HSE06 predicts that a (0 0 1)-oriented surface of barium uranate (space group Pbcm) (top layer BaO, then O, from the bulk band edges) has an ionization energy of 5.16 eV.
HSE06 gives the (100) surface of ErPtSb (space group F-43m) (ending in ErSb over Pt, from the bulk band edges) (remark: 4f levels left out) an ionization energy of 3.43 eV.
r2SCAN+rVV10 gives a (0 0 1)-oriented surface of CaN2F2 (space group C2/m) (top layer F, then Ca, from the bulk band edges) an ionization energy of 9.23 eV.
r2SCAN+rVV10 predicts that a (1 0 0)-oriented surface of C17H9Cl2NO3Pb (space group P-1) (top layer Cl, then H, from the bulk band edges) has an ionization energy of 6.01 eV.